DFT results

When MgZr2Sn [P4/mmm] is calculated with PBEsol (remark: without LO-TO splitting), the highest-frequency Γ mode without LO–TO splitting is 269 1/cm. We ran HISS on YSbO4 [I41/a] (remark: without LO-TO splitting) and found that its highest-frequency Γ mode without LO–TO splitting is 792 1/cm. We ran HSE06 on Sr2Zn2GeSn [P-6m2, No. 187] (remark: without LO-TO splitting) and found that its highest-frequency Γ mode without LO–TO splitting is 212 1/cm. When Li5H4F [R-3m, No. 166] is calculated with HSE06 (remark: without LO-TO splitting), the highest-frequency Γ mode without LO–TO splitting is 1148 1/cm. We ran PBEsol on Ta3NbW2Ag2 [Pmm2, No. 25] (remark: without LO-TO splitting) and found that its highest-frequency Γ mode without LO–TO splitting is 216 1/cm. We ran r²SCAN on Mg4TaNbN6 [Cm] (+2.4% biaxial strain in the (100) plane, other dimensions held) (remark: without LO-TO splitting) and found that its highest-frequency Γ mode without LO–TO splitting is 830 1/cm. When TaTi5C3 [P31m] is calculated with PBEsol (remark: without LO-TO splitting), the highest-frequency Γ mode without LO–TO splitting is 677 1/cm. When PtFe2Ni [R-3m, No. 166] is calculated with r²SCAN (remark: without LO-TO splitting), the highest-frequency Γ mode without LO–TO splitting is 262 1/cm. We ran PBEsol on Mg5S3SeTe [Imm2, No. 44] (remark: without LO-TO splitting) and found that its highest-frequency Γ mode without LO–TO splitting is 371 1/cm. When Cd3STe2 [P63mc] is calculated with PBEsol (remark: without LO-TO splitting), the highest-frequency Γ mode without LO–TO splitting is 278 1/cm. We ran r²SCAN on Bi2ScInO [P4/mmm, No. 123] (remark: without LO-TO splitting) and found that its highest-frequency Γ mode without LO–TO splitting is 487 1/cm. We ran PBEsol on Sr2Ag3Al [Cm] (remark: without LO-TO splitting) and found that its highest-frequency Γ mode without LO–TO splitting is 233 1/cm. When Y6WO12 [R-3, No. 148] (-1.2% uniaxial strain along [0001]) is calculated with PBEsol (remark: without LO-TO splitting), the highest-frequency Γ mode without LO–TO splitting is 792 1/cm. When Ca2Ir2AlSi [P4mm] is calculated with PET-MAD-S 1.6 (machine-learned potential) (remark: without LO-TO splitting), the highest-frequency Γ mode without LO–TO splitting is 349 1/cm. We ran HSE06 on CrB-type vanadium monoboride (-1.6% uniaxial strain along [010]) (remark: without LO-TO splitting) and found that its highest-frequency Γ mode without LO–TO splitting is 792 1/cm. When LiMgP [R-3m, No. 166] is calculated with PBEsol (remark: without LO-TO splitting), the highest-frequency Γ mode without LO–TO splitting is 373 1/cm.